Calculations on a free-standing (101) film of 12 cation layers cut from non-polar orthorhombic (Pbcn) HfO2 (indexed on a 4.9 × 5.7 × 5.2 Å cell, bare) with one-shot HSE06 on r²SCAN+rVV10 orbitals and geometries (remark: not checked against measurements; the k-mesh can miss a band edge) yield an electron affinity (from the bulk band edge, mean of both faces) of 1.41 eV.

With r²SCAN+rVV10, we obtain for a free-standing (011) film of 8 cation layers cut from monoclinic (P21/c) ZrO2 (with 3 NH3 taken up on each face per 38 Å² cell) (remark: not checked against measurements; sensitive to the arrangement of H; the k-mesh can miss a band edge) an electron affinity (from the bulk band edge, mean of both faces) of 0.29 eV.

Calculations on a free-standing (110) film of 6 cation layers cut from tetragonal (P42/nmc) Hf0.5Zr0.5O2 (indexed on a 3.6 × 3.6 × 5.2 Å cell, Hf and Zr in alternate planes, at -3% biaxial strain, bare) with HSE06 on r²SCAN+rVV10 geometries (remark: not checked against measurements; it may have no barrier to the lower form; only metastable; the k-mesh can miss a band edge) yield an electron affinity (from the bulk band edge, mean of both faces) of 3.38 eV.

Calculations on an unsupported (100) thin film of brookite-phase TiO2 with 6 cation layers (indexed to lattice parameters 9.2, 5.4 and 5.1 Å, clean slab with relaxed in-plane lattice vectors, areas of the bulk-truncated slab) with one-shot HSE06 on r²SCAN+rVV10 orbitals and geometries (remark: not checked against measurements; one-shot gaps come out too wide in this compound; the k-mesh can miss a band edge) yield an electron affinity (mean of both faces) of 4.54 eV and a calculated band gap (counting any surface states) of 4.29 eV.

With one-shot HSE06 on r²SCAN+rVV10 orbitals and geometries, we obtain for a free-standing (101) film of 6 cation layers cut from rutile (P42/mnm) SnO2 (in-plane lattice relaxed, with areas as cut, bare) (remark: not checked against measurements; a one-shot gap may be too wide; the k-mesh can miss a band edge) an electron affinity (mean of both faces) of 5.94 eV and a calculated band gap (counting any surface states) of 2.54 eV.

With r²SCAN+rVV10, we obtain for a (0001) slab in vacuum with 6 cation layers cleaved from bulk wurtzite AlN (space group P6_3mc) (2×2 in-plane cell, positive termination decorated with Cl⁻ and negative termination with H⁺, 2 of each per 33 Å²) (remark: not checked against measurements; sensitive to the arrangement of H; the k-mesh can miss a band edge) an electron affinity (from the bulk band edge, polarization's positive face) of 1.35 eV and an electron affinity (from the bulk band edge, polarization's negative face) of 2.44 eV.